At the PBE0 level, α-LiGaO2 in R-3m shows a DFT-PBE0 energy gap E<sub>g</sub> of 6.73 eV. Experimentally, LiGaO2 (orthorhombic, Pna21) has a band gap of 5.6 eV.

According to PBE0, CsCuSc2O4 in P-6m2 has a DFT-PBE0 energy gap E<sub>g</sub> of 3.39 eV.